{"formula": "CaSc2", "sg": "P4/nmm", "xc": "r²SCAN", "Bader partial charge averaged over Ca sites [e]": 0.98, "Bader partial charge averaged over Sc sites [e]": -0.49}
{"formula": "orthorhombic Ni2PdY2", "sg": "Immm", "xc": "r²SCAN", "Bader partial charge averaged over Y sites [e]": 1.60, "Bader partial charge averaged over Ni sites [e]": -0.99, "Bader partial charge averaged over Pd sites [e]": -1.22}
{"formula": "tetragonal GaIn4Y5", "sg": "P4/mmm", "xc": "r²SCAN", "Bader partial charge averaged over Y sites [e]": 1.40, "Bader partial charge averaged over In sites [e]": -1.38, "Bader partial charge averaged over Ga sites [e]": -1.50}
{"formula": "monoclinic O11Sn4Sr4", "sg": "Pm", "xc": "r²SCAN", "Bader partial charge averaged over Sr sites [e]": 1.61, "Bader partial charge averaged over Sn sites [e]": 2.23, "Bader partial charge averaged over O sites [e]": -1.40}
{"formula": "triclinic C17H16Cl2N2", "sg": "P-1", "xc": "r2SCAN+rVV10", "Bader partial charge averaged over C sites [e]": 0.13, "Bader partial charge averaged over H sites [e]": 0.05, "Bader partial charge averaged over N sites [e]": -1.25, "Bader partial charge averaged over Cl sites [e]": -0.25}
{"formula": "C7H8AgN5O3", "sg": "P-1", "xc": "r2SCAN+rVV10", "Bader partial charge averaged over Ag sites [e]": 0.66, "Bader partial charge averaged over C sites [e]": 0.52, "Bader partial charge averaged over O sites [e]": -0.58, "Bader partial charge averaged over N sites [e]": -0.67, "Bader partial charge averaged over H sites [e]": 0.10}
{"formula": "monoclinic As6PSn4", "sg": "Cc", "xc": "r2SCAN+rVV10", "Bader partial charge averaged over Sn sites [e]": 0.66, "Bader partial charge averaged over As sites [e]": -0.41, "Bader partial charge averaged over P sites [e]": -0.22}
{"formula": "monoclinic RbTe6Tl3U2", "sg": "C2/m", "xc": "r2SCAN+rVV10", "Bader partial charge averaged over Rb sites [e]": 0.76, "Bader partial charge averaged over Tl sites [e]": 0.48, "Bader partial charge averaged over U sites [e]": 1.75, "Bader partial charge averaged over Te sites [e]": -0.95}
{"formula": "Sc6Cu2In", "sg": "Immm", "xc": "r²SCAN", "Bader partial charge averaged over Sc sites [e]": 1.12, "Bader partial charge averaged over Cu sites [e]": -2.14, "Bader partial charge averaged over In sites [e]": -2.44}
{"formula": "orthorhombic Ta13W3", "sg": "Amm2", "xc": "r²SCAN", "Bader partial charge averaged over Ta sites [e]": 0.17, "Bader partial charge averaged over W sites [e]": -0.73}
{"formula": "monoclinic Ba2O6PuRb3", "sg": "C2/m", "xc": "r2SCAN+U", "Bader partial charge averaged over Rb sites [e]": 0.81, "Bader partial charge averaged over Ba sites [e]": 1.52, "Bader partial charge averaged over Pu sites [e]": 2.52, "Bader partial charge averaged over O sites [e]": -1.33}
{"formula": "orthorhombic SbTi6V", "sg": "Amm2", "xc": "r²SCAN", "Bader partial charge averaged over Ti sites [e]": 0.46, "Bader partial charge averaged over V sites [e]": -0.96, "Bader partial charge averaged over Sb sites [e]": -1.80}
{"formula": "Mg3MnCo8", "sg": "R3m", "xc": "r²SCAN", "Bader partial charge averaged over Mg sites [e]": 1.59, "Bader partial charge averaged over Mn sites [e]": 0.46, "Bader partial charge averaged over Co sites [e]": -0.65}
{"formula": "hexagonal FeGeNb", "sg": "P-62m", "xc": "r²SCAN", "Bader partial charge averaged over Nb sites [e]": 1.05, "Bader partial charge averaged over Fe sites [e]": 0.00, "Bader partial charge averaged over Ge sites [e]": -1.04}
{"formula": "hexagonal AuNaTe", "sg": "P63/mmc", "xc": "r2SCAN+rVV10", "Bader partial charge averaged over Na sites [e]": 0.87, "Bader partial charge averaged over Au sites [e]": -0.48, "Bader partial charge averaged over Te sites [e]": -0.38}
{"formula": "monoclinic C10H8I2N2Zn", "sg": "C2/c", "xc": "r2SCAN+rVV10", "Bader partial charge averaged over N sites [e]": -1.36, "Bader partial charge averaged over H sites [e]": 0.10, "Bader partial charge averaged over Zn sites [e]": 0.98, "Bader partial charge averaged over C sites [e]": 0.20, "Bader partial charge averaged over I sites [e]": -0.54}